Calculated properties

Q: What does vdW-DF2 give for Hf(OMe)4 adsorbed on bare Cu(111) (molecular adsorbate, areal density 1.14 nm⁻²)?
A: The shortest interfacial Hf-Cu bond, adsorbate Hf to substrate Cu is 3.04 Å.